Computed values

InSbTe3 in P2/m by r²SCAN+D4 (remark: doubtful: it includes the strain energy of another functional's geometry) -> alloy formation enthalpy from the R-3m parent compounds In2Te3 and Sb2Te3 -3.288 meV/atom